Computed values

rearranged form of amorphous SiO2 with OH, then modified (added HF: 0.7 per nm²), recoil ejection of F from the surface, 1.45 nm² slab at 0 K, F launched along the outward normal from 1.47 Å below the top atom, 1 bond to substrate Si
functional: r²SCAN
remark: a learned potential made the glass
length of its F-Si bond to the surface (before the kick): 1.59 Å
Bader charge of the kicked F (before the kick): -0.84 e
mean Bader charge of the Si bonded to it (before the kick): 3.24 e